MACE-MPA-0 (machine-learned potential) run on SnCdZn5O7 [R3m] finished: elastic stiffness constant C11 = 95.61 GPa, elastic stiffness constant C12 = 142.1 GPa, elastic stiffness constant C13 = 74.39 GPa, elastic stiffness constant C33 = 203.7 GPa, elastic stiffness constant C44 = -62.83 GPa
SevenNet-0 (machine-learned potential) run on VFe5Cu2 [#139] finished: elastic stiffness constant C11 = 204.5 GPa, elastic stiffness constant C12 = 240.1 GPa, elastic stiffness constant C13 = 131.9 GPa, elastic stiffness constant C33 = 179.4 GPa, elastic stiffness constant C44 = 69.16 GPa
MACE-MPA-0 (machine-learned potential) run on CaGeSe2O8 [#166] finished: elastic stiffness constant C11 = 63.09 GPa, elastic stiffness constant C12 = 23.75 GPa, elastic stiffness constant C13 = 26.53 GPa, elastic stiffness constant C33 = 166.4 GPa, elastic stiffness constant C44 = -78.77 GPa
PET-MAD-S 1.6 (machine-learned potential) run on Fr3Rb2AgSbP [#160] finished: elastic stiffness constant C11 = 24.00 GPa, elastic stiffness constant C12 = 18.18 GPa, elastic stiffness constant C13 = 5.29 GPa, elastic stiffness constant C33 = 30.06 GPa, elastic stiffness constant C44 = -5.73 GPa
rVV10 run on CSe2 (carbon diselenide) [#136], under 4 GPa pressure finished: elastic stiffness constant C11 = 30.01 GPa, elastic stiffness constant C12 = 32.10 GPa, elastic stiffness constant C13 = 24.79 GPa, elastic stiffness constant C33 = 39.60 GPa, elastic stiffness constant C44 = 9.95 GPa
PET-MAD-S 1.6 (machine-learned potential) run on Sn4Si2TeSe [#187] finished: elastic stiffness constant C11 = 69.16 GPa, elastic stiffness constant C12 = 55.22 GPa, elastic stiffness constant C13 = 38.56 GPa, elastic stiffness constant C33 = 104.5 GPa, elastic stiffness constant C44 = -8.42 GPa
vdW-DF2 run on MoF6 (molybdenum hexafluoride) [#229], under 6 GPa pressure finished: elastic stiffness constant C11 = 154.6 GPa, elastic stiffness constant C12 = 11.88 GPa, elastic stiffness constant C44 = -13.26 GPa
r2SCAN meta-GGA run on Ga2AsTe [#194] finished: elastic stiffness constant C11 = 77.13 GPa, elastic stiffness constant C12 = 78.59 GPa, elastic stiffness constant C13 = 43.62 GPa, elastic stiffness constant C33 = 122.2 GPa, elastic stiffness constant C44 = 2.22 GPa
SevenNet-0 (machine-learned potential) run on ZrTiPd2 [#123] finished: elastic stiffness constant C11 = 137.3 GPa, elastic stiffness constant C12 = 155.8 GPa, elastic stiffness constant C13 = 137.8 GPa, elastic stiffness constant C33 = 152.2 GPa, elastic stiffness constant C44 = 20.62 GPa
DFT (PBEsol) run on Mn2CoZn [F-43m] (remark: not the ground state) finished: elastic stiffness constant C11 = 130.2 GPa, elastic stiffness constant C12 = 130.0 GPa, elastic stiffness constant C44 = 117.4 GPa, largest atomic spin magnetic moment = 3.058 Bohr magnetons
SevenNet-0 (machine-learned potential) run on CdIn2HfO6 [#187] finished: elastic stiffness constant C11 = 179.5 GPa, elastic stiffness constant C12 = 202.0 GPa, elastic stiffness constant C13 = 81.94 GPa, elastic stiffness constant C33 = 131.9 GPa, elastic stiffness constant C44 = 37.88 GPa
PET-OMat-S (machine-learned potential) run on VNi3Si2 [#187] finished: elastic stiffness constant C11 = 107.2 GPa, elastic stiffness constant C12 = 371.4 GPa, elastic stiffness constant C13 = 78.09 GPa, elastic stiffness constant C33 = 385.1 GPa, elastic stiffness constant C44 = -0.33 GPa